r2SCAN predicts that an O atom (bonded to 1 Al at 1.71 Å and 1 Ta at 1.90 Å with an angle of 139°; 2.0 Å into the amorphous Al2O3 from the electrode's outer plane) in a stack of amorphous Al2O3 layer between (001)-oriented TaN electrodes (remark: one small model of the interface; the stack has a lower, rebuilt form) has a q_Bader(O) in the ground state of -1.44 e and a screening charge (electrons gained) on the core-hole atom in bands within roughly 1 eV of EF of -0.01. r2SCAN+rVV10 gives the reaction Si-O + H2S → Si-SH + H-O of one molecule with one Si-O bond in amorphous SiOCN with 11% H (modelled as Si40O40N18C10H14) (at one 1.63 Å bond picked for a low transition state, with the attacked Si bonded to 4 O, and the leaving O to 2 Si at an angle of 144° to the bond, in the product) (remark: the glass is a bond-switching model) a net atomic charge on the attacked Si (Bader) of 3.13 e, a Bader charge on the leaving O atom of -1.46 e, a Bader charge on the S atom of the molecule of -0.69 e and a partial charge (Bader) on the transferred H of 0.63 e. DD-PBE0 on HSE06 geometries gives substitutional S on the O site (SO) in quartz-type GeO2 (spin-1/2 center with charge +1 and roughly C1 symmetry) (remark: a lower, rearranged state exists) a spin population summed over all Ge atoms of -0.01 electrons, a spin population summed over all O atoms of 0.15 electrons and a spin population summed over all S atoms of 0.86 electrons. B3LYP-D4/C-PCM predicts that the second transition state in the aqueous cleavage of the Si-O bond of Si(CF3)(OH)2-OSiH3 (a cluster model of a low-k film or a silane's monolayer) by OH⁻ (3 further explicit waters, etchant at 1 mol/L, associative path; at this point: Si-O breaks) has a Si–O(leaving group) distance of 2.410 Å and an absolute value of the imaginary frequency of 144 cm-1. LAK on r2SCAN geometries predicts that an O atom (bonded to 4 Zn; 2.59 Å from the defect) at interstitial H (charge -1; as H on metal; nearest metals Zn at 1.7 Å, Zn at 1.8 Å, Zn at 2.2 Å, Zn at 2.7 Å and Zn at 2.7 Å) in amorphous indium-zinc oxide (1:5 In:Zn) (remark: such values missed their lab check; a learned potential made the glass; usually not the lowest form at this charge) has an oxygen-17 quadrupolar coupling C_Q of 2.17 MHz. DD-PBE0 on r2SCAN geometries gives an extra Y atom in organosilicate glass (SiCOH) with CH2 as a quarter of its bridges (lowest-energy site per supercell, averaged over supercells) (remark: not checked against measurements; the glass is a bond-switching model) a (3+/+) thermodynamic transition level above the valence band edge of 3.21 eV and a (+/0) thermodynamic transition level above the valence band edge of 6.34 eV. rev-vdW-DF2 predicts that an ordered monolayer of the amine C18H39N (R-NH2 → RNH2*, R = octadecyl) on clean Pt(111) (grafting density 3.75 molecules/nm², 1 per simulation cell) (remark: not checked against measurements) has a per-molecule reaction energy ΔEr (from the uncoated surface and gaseous reactant, ΔEr < 0 favorable) of -2.59 eV, a ΔE_rxn per unit area (vs uncoated surface + gas, negative if exothermic) of -9.7 eV/nm² and a φ (uncoated substrate) of 5.99 eV. r2SCAN gives a Zn atom (with a share of the trapped electrons; neighbours O at 2.00, 2.07, 2.14 and 2.25 Å; nearest metal In at 2.65 Å; 2.74 Å from the defect) at interstitial H (charge -1; as a hydroxyl; nearest metals Ga at 2.4 Å, Ga at 2.6 Å, Ga at 2.6 Å, Zn at 2.7 Å and Zn at 2.8 Å) in amorphous InGaZnO_x (In/Ga/Zn molar ratio 1/1/4) (remark: a learned potential made the glass; it may ionize in a larger cell; metals trap two of the electrons, and in HSE06 such forms are almost never as stable as charge +1; includes a lasting rearrangement of the glass) an excess s-electron population in the atomic sphere over that of the same atom in the absence of the defect of 0.07. HSE06 on r2SCAN geometries gives GeTe [R3m] (polar rhombohedral structure, in biaxial tension in (10-10), equal strains in the plane, free along its normal) (remark: not checked against measurements; a rough estimate, from a coarse k-mesh; in r2SCAN an instability sets in before the peak) an ideal strength under biaxial loading estimated at the strain where the r2SCAN stress–strain curve peaks of 3.77 GPa. r2SCAN predicts that a substitutional N impurity (NC) in cubic C [Fd-3m, cubic] (μ_tot(q = +1) = 0 μB, μ_tot(q = 0) = 1 μB) (remark: the carrier changes its orbital on the way; from an extrapolated curve; such barriers missed their lab check, and real ones can be far lower) has a classical barrier to electron trapping by the defect in charge state +1, from configuration-coordinate curves of 0.00 eV. HSE06 ΔSCF on r2SCAN+rVV10 geometries predicts that an N atom (in C12H29N3Ta; bonded to C and Ta) of the adsorbed product of the step O-H* + Ta(NtBu)(NEt2)3 → O-Ta(NtBu)(NEt2)2* + HNEt2 on amorphous InGaZnO4 surface at a coverage of 6.9 OH per nm² (0.86 nm⁻² coverage) (remark: its lab check passed, but had no case like this; one small patch, and a learned potential made the glass; the surface is metastable, as it has a lower form; the product may have lower forms) has a BE(N 1s) relative to E_vac of the surface prior to adsorption (single-line experimental calibration) of 401.14 eV. PBEsol ΔSCF on r2SCAN+rVV10 geometries predicts that a surface N atom (bonded to 3 Al, and to Hf of the adsorbate; level with the adsorbate-free surface's top heavy atom) beside intact adsorbed Hf(NEtMe)4 on clean AlN(10-10) slab (0.59 nm⁻² coverage) (remark: its lab check passed, but had no case like this; partly dissociated, with a bond stretched by over 18%; at best metastable, as a reacted form is lower) has a BE(N 1s) relative to E_vac of the surface prior to adsorption (single-line experimental calibration) of 401.11 eV and a N 1s BE shift from the substrate signal of -0.25 eV. r2SCAN on HSE06 geometries gives the complex formed by substitutional N on the O site and substitutional Li on the Ga site (NO–LiGa) in beta-Ga2O3 [C2/m, monoclinic] (charge +2, spin 1/2, on the Ga site with 4 O at a mean 1.84 Å and the O site with 3 Ga at a mean 1.87 Å, about C1 symmetry, nucleus: N with 2 O at 1.33 to 1.34 Å, 1 Ga at 2.06 Å and 1 Li at 2.15 Å, part of the defect and with the most spin) (remark: in a test radical the isotropic part was over 25% off the all-electron value) an isotropic ¹⁴N hfcc of 56.3 MHz and a ¹⁴N anisotropic hyperfine constant b (A∥ = a + 2b) of 34.4 MHz. DD-PBE0 on r2SCAN+rVV10 geometries gives 16-formula-unit rock-salt MgO supercell with 4 Sc_Mg and 2 V_Mg (energetically most favorable arrangement found, stress-free cell (C2/m)) (remark: not checked against measurements) a calculated bandgap energy of 7.26 eV. PBE0-D3(BJ)//ωB97X-D3(BJ) gives the gas-phase ligand exchange SiH2ClCH3 + BH3 → SiH3Cl + BH2CH3 (remark: not checked against measurements) an enthalpy of reaction at 298 K of -6.1 kJ mol⁻¹. r2SCAN on r2SCAN+rVV10 geometries predicts that a C atom (bonded to O and 2 C, and to O of the surface) of intact adsorbed hexafluoroacetylacetone (enol) on hydroxylated (0001) surface of hexagonal La2O3 with 10.0 OH groups per nm² (0.83 nm⁻² coverage) (remark: one of several forms of this termination; the surface is metastable, as it has a lower form; a bond of the surface opens; a little less sure, as it converged slowly) has a q_Bader(C) with the core hole (hole charge included) of 0.02 e and a ΔN_Bader of the adsorbate (core-hole state minus ground state, overestimates charge transfer) of 0.65. DD-PBE0 on HSE06 geometries predicts that substitutional Hg on the Ga site (HgGa) in GaN (charge +1, spin 1, about Cs symmetry, nucleus: Ga with 4 N at 1.93 to 1.96 Å, 3.92 Å from the atom with the most spin, mean of 2 alike) has a ⁶⁹Ga quadrupole coupling constant of -9.21 MHz and a spin-up minus spin-down electron count in the atom's Voronoi cell of 0.001 electrons. HSE06 gives the complex formed by a H interstitial defect and substitutional Al on the Y site (H_i–Al_Y) in C-type Y2O3 (charge 0, spin 1/2, on the Y site with 6 O at a mean 2.28 Å, about C1 symmetry, nucleus: O with 4 Y at 2.24 to 2.30 Å and 1 H at 2.45 Å, 2.45 Å from the atom with the most spin) (remark: this charge is never the stable one) a l = 1 component of the spin population in the atom's PAW sphere of 0.025 electrons. r2SCAN gives a H interstitial defect (H_i) in θ-Al2O3 [C2/m, monoclinic] (charge +1, Cs symmetry, atom: the defect's H, with 1 O as neighbours) a H...O separation to the closest acceptor toward which the O-H bond is directed of 2.16 Å, an O···O distance to the nearest acceptor that the O–H bond points toward of 2.92 Å and a θ(O-H...O) to the closest acceptor in front of the O-H bond of 134 °. HSE06 gives the P–vacancy pair (E center) (VGe–PGe) in Ge (at the measured lattice, charge -2, spin 1/2, about Cs symmetry, nucleus: Ge with 4 Ge at 2.45 to 2.46 Å, 4.32 Å from the atom with the most spin, mean of 2 alike) (remark: probably depends on the cell's size; sensitive to the k-mesh; the isotropic part lacks core polarization) an isotropic ⁷³Ge hyperfine constant of -4.35 MHz and a uniaxial part (A∥ − A_iso)/2 of the Ge-73 hyperfine tensor of -1.02 MHz. r2SCAN+rVV10 gives wurtzite GaN doped with 16.7% In on the cation sites (film orientation (0001), biaxial strain -3%, one Ga40In8N48 SQS, switching path: uniform, via layered hexagonal) (remark: not checked against measurements) a ferroelectric switching barrier of 666.6 meV per formula unit, an energy of the polarization-reversed state with respect to the starting state, for a fixed dopant arrangement of 0.3 meV per formula unit and a half the switched polarization along c of 142.1 μC cm⁻². G₀W₀@r2SCAN + r2SCAN relaxation energies predicts that substitutional Rh on the Ba site (RhBa) in rhombohedral BaTiO3 (remark: less sure for a partly filled d or f shell; a charge may not be stable; the host's gap is unsure; a doubtful quasiparticle; not converged with the cell's size; not checked against measurements) has an acceptor ionization energy (0/−) of 2.85 eV. LDA on rescaled PBEsol geometries gives the (3 3 -2) surface of MoSi2 (C11b structure, unreconstructed, vicinal to (110), lowest-energy edge termination in PBEsol at midway chemical potentials, whose least coordinated atom is Si with 5 neighbours, with 1 more Si atom per period than the crystal and its terraces would have) (remark: not checked against measurements) a surface energy γ (chemical potentials midway between the pure elements' limits) of 2.51 J/m². r2SCAN+rVV10 gives the band of the umbrella of CH3 bonded to Si (3 modes per cell) at the reacting site after the step SiMe3(NMe2) → SiMe3* + NMe2* on bare (110) surface of GaAs (computational cell 1.4 nm² in area) (remark: not checked against measurements; the product may have lower forms) an IR intensity per cell with the field normal to the surface of 5.5 km/mol.